DFT results

hexagonal Hf$_4$AlAsN$_2$ (P-6m2) | PBEsol | bulk modulus 172 GPa